Calculated properties

PBE run on hexagonal Li2AgF3 (space group P63/mcm, No. 193) (remark: without LO-TO splitting) finished: highest-frequency Γ mode without LO–TO splitting = 489 cm^-1
PBEsol run on rhombohedral LiMg2Mn3O8 (space group R3m, No. 160), biaxially strained by -3.6% in the (0001) plane, cell otherwise fixed finished: calculated E_g = 0.00 eV
PBE+rVV10L run on cubic tin(IV) nitride (Sn3N4) (space group I-43d, No. 220) (remark: doubtful: the gap is so narrow that the bands may be inverted) finished: hole conductivity effective mass (directional harmonic mean) = 1.140 m0
HSE06@PBE run on trigonal InY3Al2N6 (space group P3m1, No. 156) finished: calculated minimum direct band gap = 2.398 eV
r²SCAN run on monoclinic BaSr2Sn3O6 (space group C2, No. 5), (001) biaxial strain, ε = -3.6% finished: lattice parameter a = 9.551 Å, unit-cell parameter b = 5.643 Å, cell parameter along the c axis = 7.481 Å, crystallographic density D_x = 6.301 g/cm^3, nearest-neighbor distance averaged over all atoms = 2.188 Å, shortest bond length from O to its first coordination sphere = 2.034 Å
r²SCAN run on cupric fluoride (CuF2), two-dimensional structure finished: hole conductivity effective mass (directional harmonic mean) = 3.105 m0, highest spin moment of any atom = 0.755 Bohr magnetons
PBE run on tetragonal FeMn2CSn (space group P4/mmm, No. 123) finished: lattice parameter a = 3.876 Å, cell parameter along the c axis = 3.896 Å, crystallographic density D_x = 8.411 g/cm^3, nearest-neighbor distance averaged over all atoms = 2.101 Å, shortest bond length from Fe to its first coordination sphere = 1.948 Å, longest Fe–neighbour distance in the first coordination sphere = 1.948 Å
GFN1-xTB (tight binding) run on monoclinic ordered Ge0.5Si2.5N4 (space group Pm, No. 6), biaxially strained by -2.4% in the (010) plane, cell otherwise fixed finished: energy difference ΔE with respect to the unstrained lattice = 19.39 meV atom⁻¹, mean biaxial stress (tension positive) = -11.73 GPa